{"formula": "Mo", "sg": "Im-3m", "xc": "r²SCAN", "electron-phonon resistivity at 300 K [uOhm cm]": 5.4, "measured": "resistivity = 5.3 μΩ cm (bcc, bulk)"}
{"formula": "AgAl", "sg": "P63/mmc", "xc": "r²SCAN", "electron-phonon resistivity at 300 K [uOhm cm]": 9.7}
{"formula": "hcp zinc", "xc": "GGA-PBEsol", "electron-phonon resistivity at 300 K [uOhm cm]": 5.4, "measured": "resistivity = 5.9 μΩ cm (hcp, 293 K)"}
{"formula": "Al (aluminum)", "sg": "Fm-3m", "case": "ε_[110] = +1%, uniaxial", "xc": "r²SCAN", "electron-phonon resistivity at 300 K [uOhm cm]": 2.2, "measured": "unstrained Al (Fm-3m): resistivity = 2.655 μΩ cm (293 K, 99.99+% pure)"}